First-principles data

When Cd on Ru's site in RuAl in Pm-3m is calculated with PBEsol on r2SCAN geometries (remark: not checked against measurements), the solution energy (against bulk Cd and bulk Ru) is 0.97 eV.
We ran DD-PBE0 on r2SCAN geometries on interstitially incorporated Cr in amorphous Si3N4 (q = +3 e, Fermi level in mid-gap, arithmetic mean over the global-minimum sites of the cells) (remark: not checked against measurements; a learned potential made the glass; the guest binds to a flaw of the glass in some cells; the glass settled further in some cells) and found that its solution energy (against a free Cr atom) is -1.18 eV.
When Ir on Zr's site in ZrSi2 in Cmcm (rich limits set by the pure elements or spontaneous vacancies, ignoring other compounds) is calculated with r²SCAN (remark: not checked against measurements), the solution energy (Zr-rich, Ir from bulk Ir) is 2.06 eV and the solution energy (Si-rich, Ir from bulk Ir) is 0.48 eV.
We ran r2SCAN+rVV10 on r2SCAN geometries on one Ag interstitial in hydrogenated amorphous silicon carbide, a-SiC:H, at 42% H (in the 0 charge state, mean over the most stable site of each cell) (remark: not checked against measurements; the glass is a bond-switching model) and found that its solution energy (against bulk Ag) is 2.14 eV and its solution energy (against a free Ag atom) is -1.03 eV.